Computed values

MgO, Pd_i diffusion, path: the lowest for long-range travel, charge 0 by DFT-r2SCAN (remark: not checked against measurements) -> migration energy 0.38 eV, activation volume for migration (positive when the barrier increases with pressure) 0.5 Å³, biaxial strain sensitivity of the activation energy for migration, (001) plane, tension positive, signed minimum over orientations -39 meV/%, strain derivative of the migration barrier for biaxial strain in the (001) plane (tensile positive), maximum over orientations 55 meV/%, lowest (signed) strain coefficient of the migration energy among orientations, under uniaxial tension along [110] -27 meV/%, (∂Em/∂ε)_max over orientations, uniaxial stress along [110], tension positive 47 meV/%
In-Ga-Zn oxide (amorphous, 3:1:1 metal atomic ratio), In atom (neighbours O at 2.02, 2.02, 2.13 and 2.17 Å; nearest metal Zn at 3.23 Å; 2.23 Å from the defect) at an O vacancy (charge +2; the missing O was bonded to 2 In and 2 Zn; nearest metals Zn at 2.1 Å, In at 2.2 Å, In at 2.4 Å, Zn at 3.1 Å and In at 3.8 Å) by DFT-r2SCAN (remark: not checked against measurements; a learned potential made the glass; without the cell's charged background, about 0.2 eV higher per unit of positive charge; with the core hole its sign may differ) -> initial-state In 1s core-level binding energy shift relative to the In average in the defect-free film 0.85 eV, initial-state In 1s core-level shift (CLS) from the same atom's binding energy in the pristine structure 0.70 eV
ScAl [Pm-3m], freestanding nanowire (growth direction [100], diameter 1.08 nm), wire stoichiometry Al8Sc8, 16 atoms in the 1D unit cell by PBEsol on rescaled r2SCAN geometries (remark: this method missed its lab check on elements' work functions) -> Φ 3.56 eV
Pt [Fm-3m], free-standing 0.68 nm thick (111) film, 3 atomic layers, with 7.5 O atoms/nm² adsorbed in an ordered layer on the top face, 300 K, current along [10-1], by projection on atomic spheres by DFT-PBEsol -> relative contribution of adsorbed oxygen to the ballistic conductance 2.5 %, G_layer/G_total (ballistic, layer 1 from the top) 21.9 %, G_layer/G_total (ballistic, layer 2 from the top) 41.7 %, G_layer/G_total (ballistic, layer 3 from the top) 33.8 %
C14 YOs2 [P63/mmc] by RPBE + Boltzmann transport (remark: the same calculation in r2SCAN missed its lab check; the phonons aren't converged; the lattice has imaginary phonons at 295 K in one or more functionals; the mean free path is too short for Boltzmann transport to be reliable) -> a-axis phonon-limited resistivity at 673 K 224 μΩ-cm, c-axis phonon-limited resistivity at 673 K 125 μΩ-cm, directionally averaged electron-phonon resistivity at 673 K 177 μΩ-cm
reaction Co(Me-amd)2* → Co(CH3NC(CH3)NCH2)(Me-amd)* + H* on Co/Si-terminated CoSi(100) precovered with 2.6 N(CH3)2 per nm², 1.56 nm² cell, Me-amd: N,N'-dimethylacetamidinate by r2SCAN+rVV10//rev-vdW-DF2 (remark: the same calculation in rev-vdW-DF2 missed its lab check on clean surfaces' barriers; the energy of spin polarization is rev-vdW-DF2's; the slab's lower magnetic state isn't used; may be bound too weakly, as this method favours another spin) -> activation energy from the adsorbed reactant 0.80 eV
gas-phase protolysis TaH3Cp2 + HBr → TaH2Cp2Br + H2 by PBE0-D3(BJ)//ωB97X-D3(BJ) (remark: the same calculation in ωB97M-V missed its lab check on transition metals' reaction enthalpies) -> molar reaction enthalpy ΔrH at T = 298 K -86.8 kJ/mol
In_i in amorphous NbN, initially placed in the largest voids and relaxed, averaged over sites by PBEsol on r2SCAN geometries (remark: not checked against measurements; a learned potential made the glass; an estimate, as the glass settled further at some sites; the glass settled further at some sites) -> solution energy relative to bulk In 1.35 eV
V substituted at the W position in non-crystalline W4N, arithmetic mean over sites by DFT-r2SCAN (remark: not checked against measurements; a learned potential made the glass; sites were chosen for an easy hop of the host's atom) -> energy barrier for hopping into an adjacent W vacancy 0.64 eV
TiN [Fm-3m], Hf migration by the vacancy mechanism, on Ti's site, paired with a vacancy of Ti by DFT-r2SCAN (remark: not checked against measurements) -> impurity–vacancy binding energy (positive if attractive) 0.16 eV
anatase TiO2 (101) (bulk I41/amd, free-standing slab, 6 cation layers), 2×1 cell, bare faces, 2 aluminum in place of titanium and 1 oxygen vacancy per 39 Å² cell, dopants in the middle layers by r2SCAN+rVV10 (remark: not checked against measurements) -> solution energy (taking up corundum and giving off rutile TiO2) 0.912 eV per Al, magnitude of the dopant-induced change in the vacuum potential step across the slab 0.17 eV
Si, (Bi_Si + Pt_Si) complex, total spin moment of 1 μB in the 0 charge state and 0 μB in the -1 charge state, with a metastable structure in the -1 charge state by DFT-r2SCAN (remark: the spin is unsure; such barriers missed their lab check, and real ones can be far lower) -> Eb,n (classical, CC diagram, q = 0 before capture) 0.01 eV, activation barrier for capture of an electron at charge 0, Marcus model 0.01 eV, Marcus barrier height for hole trapping at the defect with charge -1 1.54 eV
interstitial O near the Al2O3/In0.5Ga0.5As(001) interface, the In0.5Ga0.5As being As-terminated, 2.9 Å into the amorphous Al2O3 from interface 1, the upper As-terminated (001) face of In0.5Ga0.5As against Al2O3, bonded to 3 Al at charge -2 by DFT-r2SCAN (remark: one site in one model; shallow levels aren't counted; includes a wider rearrangement of the stack; the defect moves or rebonds away from this site) -> charge state stable throughout the band gap of In0.5Ga0.5As -2 e
pristine copper (111) substrate, surface Cu atom (bonded to H and 9 Cu; 0.1 Å below the adsorbate-free surface's top heavy atom; one of 2 alike) beside the adsorbed product of the step SiH3(NiPr2) → SiH3* + NiPr2*, adsorbate coverage of 1.14 per nm² by r2SCAN on r2SCAN+rVV10 geometries (remark: the product may have lower forms) -> ground-state Bader charge of Cu 0.03 e, Cu Bader charge (core-hole state, incl. hole charge) 0.52 e
Nb substituted at the Ta position in non-crystalline Ta75Si25, arithmetic mean over sites by RPBE on r2SCAN geometries (remark: not checked against measurements; a learned potential made the glass) -> substitutional formation energy referenced to bulk Nb and bulk Ta -0.03 eV
bare NiSi(010), in the setting Pnma, whose b is the shortest axis, C atom (bonded to 2 H and 2 C; one of 2 alike) of intact adsorbed BuSH, coverage 0.89 per nm² by r2SCAN ΔSCF on r2SCAN+rVV10 geometries (remark: not checked against measurements; the thin slab distorts; the surface is metastable, as it has a lower form; at best metastable, as a reacted form is lower; the hole is probably overscreened in this small cell) -> core-level C 1s binding-energy shift (relative to C bonded to 2 H and 2 C in gaseous BuSH, the lower in binding energy of 2 such, after adding the adsorbate-free surface's work function) -0.89 eV, initial-state part of the C 1s shift (relative to C bonded to 2 H and 2 C in gaseous BuSH, the lower in binding energy of 2 such, after adding the adsorbate-free surface's work function) 0.76 eV, final-state (screening) part of the C 1s shift (relative to C bonded to 2 H and 2 C in gaseous BuSH, the lower in binding energy of 2 such, after adding the adsorbate-free surface's work function) -1.65 eV